First-principles data

We ran HSE06 hybrid DFT on Mg on Al's site next to Mg on Al's site in alpha-Al2O3 (space group R-3c) (charge -1, spin 1/2, about C1 symmetry, nucleus: O with 2 Al at 1.83 to 1.95 Å and 2 Mg at 2.02 to 2.29 Å, with the most spin) and found that its ¹⁷O Fermi contact term is -43.9 MHz, its ¹⁷O anisotropic hfi parameter (A∥ − a)/2 is -115 MHz, its ¹⁷O NQCC is -13.4 MHz, its EFG asymmetry parameter η is 0.09, its net unpaired spin inside the atomic Voronoi polyhedron is 0.745 electrons and its atomic s spin population ρs (PAW sphere) is 0.011 electrons. We ran HSE06 hybrid DFT on a niobium substitutional on zirconium next to a hydrogen interstitial in monoclinic ZrO₂ (space group No. 14) (charge +1, spin 1/2, about C1 symmetry, nucleus: O with 1 Nb at 2.15 Å and 3 Zr at 2.17 to 2.28 Å, 2.15 Å from the atom with the most spin) and found that its ¹⁷O Fermi contact term is -0.78 MHz, its ¹⁷O anisotropic hfi parameter (A∥ − a)/2 is -3.06 MHz, its ¹⁷O NQCC is 1.02 MHz, its EFG asymmetry parameter η is 0.38, its net unpaired spin inside the atomic Voronoi polyhedron is 0.021 electrons and its PAW-sphere p spin population of the atom is 0.004 electrons.